DFT results

Within LDA, InGa₃N₃Sb (P3m1) (-0.8% biaxial strain in the (0001) plane) is found to have a mean density of states in a window of roughly ±0.2 eV centred on EF of 0.123 states/eV per atom, an energy difference ΔE with respect to the unstrained lattice of 2.005 meV atom⁻¹ and an average in-plane stress (tensile positive) of -2.711 GPa.